Calculated properties

TPSS run on P2Rh2Y in P4/nmm, uniaxial [001] strain of +2% finished: density of states N(E) averaged over approximately E_F ± 0.2 eV = 0.456 states/eV per atom
HSE06+D3 run on C5H5FIN in P21/m finished: calculated minimum vertical band gap = 3.057 eV
SevenNet-0 (machine-learned potential) run on Lu3N9OSi5 in Pbcm (remark: without LO-TO splitting) finished: top zone-centre optical mode = 1147 cm⁻¹
MACE-MPA-0 (machine-learned potential) run on NbSe12Y6 in R-3 finished: volume per atom = 27 Å3/atom
RPA@r2SCAN run on carbon dioxide-III in Cmce finished: energy per atom referenced to the Pnma structure = 3.73 meV atom⁻¹
HSE06+D3 run on Cl3Ge in R-3, at p = 2 GPa finished: volume per atom = 27 Å3/atom
r²SCAN run on CrIr9V2 in P4/mmm (remark: doubtful: two programs disagree under PBEsol) finished: density of states N(E) averaged over approximately E_F ± 0.4 eV = 0.654 states/eV per atom, largest local magnetic moment (spin contribution) = 2.515 μ_B
GGA-PBEsol run on AlRu9 in P-6m2, -0.5% (11-20) biaxial strain finished: volume per atom = 13 Å3/atom